tetragonal SnTi2AsTe2 (No. 115) | DFT-r2SCAN (remark: doubtful: it includes the strain energy of another functional's geometry) | formation energy per atom -0.54 eV/atom
rhombohedral dicalcium nitride hydride (Ca2NH) (No. 166) | DFT-HSE06 (remark: doubtful: it includes the strain energy of another functional's geometry) | formation energy per atom -0.79 eV/atom